Simulation summary

At the HISS level, the nitrogen-on-oxygen substitutional defect in InGaZnO4 (amorphous) (O site originally coordinated by three Zn (1.92, 1.95, 2.22 Å) and one In (2.09 Å)) (remark: a learned potential made the glass; not checked against measurements, and a related check on crystals missed; a single hole may be bound too weakly; one site in one model) shows an effective correlation energy U of 0.66 eV. According to HISS, H_i near the a-HfO2/a-SiO2 interface (2.3 Å from interface 2 in a-SiO2, bonded to 1 O for q = +1 and to 1 Si for q = -1) (remark: one site in one model; includes a wider rearrangement of the stack; the H stays a proton, with its electrons on the stack's own atoms; not converged with the cell's size; its depth differs with its charge; the same calculation in HSE06 missed its lab check) has an effective U for charge state 0 of -2.73 eV. At the HISS level, N on O's site in amorphous In-Ga oxide (In:Ga = 2:1) (at an O site originally bonded to Ga at 1.90 Å, In at 2.14 Å, In at 2.20 Å, In at 2.43 Å) (remark: a learned potential made the glass; not checked against measurements, and a related check on crystals missed; a single hole may be bound too weakly; one site in one model) shows an effective correlation energy U of -0.01 eV. According to hybrid DFT (HSE06), oxygen vacancy (V_O) close to the interface between amorphous SiO2 and amorphous InGaZnO4 (3.0 Å deep in the a-SiO2 layer measured from interface 2, bonded to 2 Si) (remark: one site in one model; not converged with the cell's size; this method missed its lab check) has an effective U for charge state +1 of -3.36 eV. At the DFT (r2SCAN) level, a polar-face SiO2/4H-SiC structure with one C atom near the interface replaced by Si (1.1 Å beneath the SiO2-covered (0001) Si face of 4H-SiC, interface 1, site coordinated to 4 Si) (remark: one site in one model; the same calculation in HSE06 missed its lab check) shows an effective U for charge state +1 of 0.59 eV. At the DD-PBE0 level, a molecule of O2 occupying an interstice of the amorphous In2O3 network (in the configuration beside a void that for defect charge 0 is triplet-state O2, one oxygen atom having a 2.50 Å bond to indium and the other no bond to a metal) (remark: a learned potential made the glass; not checked against measurements, and a related check on crystals missed; one site in one model; includes a lasting rearrangement of the glass) shows an effective correlation energy U of 0.93 eV. At the hybrid DFT (HSE06) level, an interstitial O2 molecule in amorphous In-Ga-Zn oxide (In:Ga:Zn = 1:3:6) (mean across sites adjacent to voids) (remark: a learned potential made the glass; not checked against measurements, and a related check on crystals missed) shows an effective correlation energy U of 0.05 eV. At the HSE06 (relaxed in HSE06) level, interstitial oxygen in amorphous gallium zinc oxide (Ga:Zn = 1:2) (site forming a peroxide in charge state 0, one O bonded to Ga (1.95 Å) and two Zn (2.07 and 2.25 Å), the other to two Zn (2.07 and 2.09 Å)) (remark: a learned potential made the glass; not checked against measurements, and a related check on crystals missed; one site in one model) shows an effective correlation energy U of -0.23 eV. According to HISS, a N3≡Si• dangling bond near the Si3N4/GaN polar-face interfaces (GaN(000-1)/a-Si3N4, N face, interface 2, distance 1.0 Å into a-Si3N4) (remark: one site in one model; the same calculation in HSE06 missed its lab check) has an effective U for charge state 0 of 0.42 eV. According to HISS, N on O's site in amorphous In-Ga-Zn oxide (In:Ga:Zn = 2:1:1) (mean over sites) (remark: a learned potential made the glass; not checked against measurements, and a related check on crystals missed; a single hole may be bound too weakly) has an effective correlation energy U of 0.15 eV. At the HISS level, an interstitial O2 molecule in amorphous In-Ga-Zn oxide (In:Ga:Zn = 1:2:1) (at a site beside a void where it rests at charge 0 as a triplet O2 molecule, with O bonded to Zn at 2.37 Å, and O bonded to no metal) (remark: a learned potential made the glass; not checked against measurements, and a related check on crystals missed; one site in one model; includes a lasting rearrangement of the glass) shows an effective correlation energy U of -0.07 eV. According to DFT (r2SCAN), oxygen vacancy (V_O) close to the interface between amorphous Al2O3 and amorphous SiO2 (2.1 Å deep in the a-Al2O3 layer measured from interface 2, bonded to 3 Al) (remark: one site in one model; includes a wider rearrangement of the stack; not converged with the cell's size; a lower structure may be missing; the same calculation in HSE06 missed its lab check) has an effective U for charge state +1 of -1.08 eV.